Simulation summary

Compound  Symmetry  System  Functional  Result
Ge5 Li3 Mn5 Ni5  #5  -  DFT-r2SCAN  shear modulus 60 GPa; Young's modulus 153 GPa
Tc1 Zr8  #12  spin-orbit: if heavy  isotropic Eliashberg theory in r²SCAN  superconducting temperature by isotropic Eliashberg theory 3.6 K
InGaSiSe2  P3m1  temperature: 300  Boltzmann equation in r²SCAN+rVV10  mean lattice thermal conductivity at 300 K by the Boltzmann equation in r2SCAN 11.03 W/(m K); lattice thermal conductivity in its worst direction at 300 K by the Boltzmann equation in r2SCAN 0.75 W/(m K); ratio of the lattice thermal conductivity in r2SCAN with dispersion forces at 300 K in the best direction to that in the worst 21.5; mean width of the phonons, as a share of their frequency, in r2SCAN with dispersion forces at 300 K 0.8 %; share of the lattice thermal conductivity that is tunnelling between modes at 300 K by the Boltzmann equation in r2SCAN 0.53 %
Ag1 Al1 Ga1 K1 O4  #4  -  r²SCAN+rVV10, without spin-orbit coupling, over all directions  mean electron effective mass 0.42 m_e
Bi2 O7 Y6  #115  -  r²SCAN+rVV10  density 6.40 g/cm³; cohesive energy 6.61 eV/atom; states at Fermi level 0.08 per eV per atom
Al6 Ge2 Ru1  #189  (101̄0) slab  DFT-r2SCAN  surface energy 0.65 J/m2
AuIn5Te8  P-42m  temperature: 300  r²SCAN+rVV10  lattice thermal conductivity along c at 300 K by the Boltzmann equation in r2SCAN 0.41 W/(m K)
magnesium selenate (MgSeO₄)  #74  -  r²SCAN, without spin-orbit coupling, averaged at 300 K, over all directions  mean hole mass 3.26 mₑ